a shorted MFM stack of RuAl(110)/o-Hf0.5Zr0.5O2(001) (Pca21)/RuAl(110) (8 cation planes thick, ordered alloy, CsCl-type RuAl strained to fit the film, abrupt single-domain model, polarization counted from cubic fluorite, with 1/2 O removed and 1/2 F added for each outermost cation at its top interface, polarized away from the top interface, at the interface that the polarization points away from) was studied in r2SCAN+rVV10 (remark: not checked against measurements), where its areal density of Zr(film)–Ru(electrode) contacts equals 6.3 per nm², its shortest Zr(film)–Ru(electrode) distance equals 2.83 Å, its average Zr(film)–Ru(electrode) contact distance equals 3.23 Å, its areal density of Hf(film)–Ru(electrode) contacts equals 6.3 per nm², its shortest Hf(film)–Ru(electrode) distance equals 2.84 Å and its average Hf(film)–Ru(electrode) contact distance equals 3.35 Å. V_O with added F near the a-La2O3/a-SiO2 interface (3.1 angstroms inside the La2O3 (amorphous) from interface 1) was studied in TASK (remark: one site in one model; the glass itself may hold the carrier; the same calculation in HSE06 missed its lab check), where its (+1/0) charge transition level above the a-La2O3 VBM equals 3.86 eV and its (0/-1) charge transition level above the a-La2O3 VBM equals 4.14 eV. Within rev-vdW-DF2, the reaction SiBr2I2* → SiBr2I* + I* on Si/Ti-terminated C54-TiSi2(131) (axes a < b < c) (remark: this method missed its lab check; it probably has a faster way to split; a reactant or product has no intact minimum; further bonds break past the saddle) is found to have a transition-state energy referenced to the vapor-phase reactant of -2.78 eV. Within PBEsol on r2SCAN geometries, a single interstitial Ta atom in a-Cu50Zr50 (initially placed in the largest voids and relaxed, averaged over sites) (remark: the same calculation in r2SCAN missed its lab check; a learned potential made the glass; single hops understate the barrier to diffusion) is found to have a min E_m (single hop) of 0.92 eV.